Calculated properties

Calculations on ZnC₄H₄Se₄ (C2) with HSE12 yield a computed energy gap of 2.91 eV.
Calculations on Ca₂HfZrP₄ (P2/m) (lattice fixed to that of Sr₂HfZrP₄) with DFT-PBEsol yield a nearest-neighbor distance averaged over all atoms of 2.743 Å and an average nearest-neighbor distance at the 6-coordinate Ca site of 2.938 Å.
Calculations on CrB-type niobium monoboride (strained +4.5% in shear between [001] and [010]) with DFT-HSE06 yield an electronic density of states near the Fermi level (within about 0.2 eV) of 0.207 states/eV per atom, a Fermi velocity averaged over the Fermi surface of 6.523 10⁵ m/s, an elastic strain energy of 14.98 meV atom⁻¹ and a τ of 9.479 GPa.
With r2SCAN+D3(BJ)-ATM, we obtain for Li₂YScSe₄ (P2/m) a volume per atom of 21.5 Å³ per atom.
Calculations on InGaAl2N4 (Cm) with DFT-r2SCAN yield a volume per atom of 11.9 Å³ per atom.
Calculations on ordered InP₀.₇₅As₀.₂₅ (P3m1) with r2SCAN+D3(BJ) yield a computed direct band gap of 0.739 eV.
With DFT-HSE06, we obtain for LiAgSe (P6₃/mmc) a computed direct band gap of 0.727 eV.
Calculations on LaRhGa₅ (P4/mmm) with PET-OMAD-S (machine-learned potential) yield a VRH shear modulus G of 48.49 GPa, a Young's modulus E in the Hill approximation of 122.4 GPa, a C11 of 157.3 GPa, a C12 of 36.72 GPa, a C13 of 56.14 GPa and a C33 of 160.4 GPa.
With DFT-r2SCAN, we obtain for MgRuZn (Imma) a volume per atom of 15.7 Å³ per atom.
With DFT-PBEsol, we obtain for Ga₃Al₄P₆Sb (R3m) a heat of formation of -0.42 eV atom⁻¹.
With DFT-r2SCAN, we obtain for SnGe₂C (R3m) an electronic density of states near the Fermi level (within about 0.4 eV) of 0.054 states/eV per atom.
Calculations on ScCu2GaO4 (P-3m1) (+0.75% biaxial strain in the (0001) plane) with DFT-r2SCAN yield a strain along the (0001) plane normal of -0.365 %.
Calculations on Ag₃AlGa₂O₆ (C2/m) with DFT-r2SCAN yield a lattice parameter a of 5.109 Å, a unit-cell parameter b of 8.849 Å, a cell length c of 6.412 Å, a crystallographic density Dx of 6.965 g/cm³, a nearest-neighbor distance averaged over all atoms of 1.980 Å and an angle β between the conventional lattice vectors a and c of 105.4 deg.
With DFT-r2SCAN, we obtain for SrGe2Te3 (P-3m1) a crystallographic density Dx of 5.601 g/cm³, a nearest-neighbor distance averaged over all atoms of 3.082 Å, a lattice parameter a of 4.389 Å, a cell length c of 10.94 Å and an average nearest-neighbor distance at the 6-coordinate Ge site of 3.040 Å.
Calculations on Ba2AuCu (R3m) (-1.2% uniaxial strain along [1-100]) with DFT-r2SCAN yield an average Poisson strain of 0.381 %.
Calculations on alpha-nitrogen (Pa3̄) (at p = 4.5 GPa) with HSE06+D3 yield a volume per atom of 14.9 Å³ per atom.
With DFT-HSE06, we obtain for Be2Ge2PBi2As (P1) a volume per atom of 22.7 Å³ per atom.
With DFT-HSE06, we obtain for Sc₂ZrGaN (P4/mmm) an electronic density of states near the Fermi level (within about 0.2 eV) of 0.390 states/eV per atom.
Calculations on NaSrBi (F-43m) with DD-PBE0 yield a computed direct band gap of 1.475 eV.
With MEAM (force field), we obtain for Cr₂Mn (Cmcm) a lowest zone-center optical phonon frequency (negative if imaginary) of 100.3 cm⁻¹.
Calculations on RbInI₂ (C2/c) with DFT-r2SCAN yield a crystallographic density Dx of 3.997 g/cm³, a nearest-neighbor distance averaged over all atoms of 3.383 Å, a lattice parameter a of 10.41 Å, a unit-cell parameter b of 10.10 Å, a cell length c of 8.740 Å and an angle β between the conventional lattice vectors a and c of 124.8 deg.
Calculations on ZnHfO₃ (R3̄) with DFT-PBEsol (remark: without LO-TO splitting) yield a maximum zone-center phonon frequency (no LO-TO splitting) of 655 cm⁻¹.
Calculations on trifluorosilane (SiHF₃) (Cmc2₁) (at p = 3 GPa) with HSE06+D3 (remark: without LO-TO splitting) yield a maximum zone-center phonon frequency (no LO-TO splitting) of 2444 cm⁻¹.
With DFT-HSE06, we obtain for Ga₃BP₄ (P4̄m2) a volume per atom of 18.0 Å³ per atom.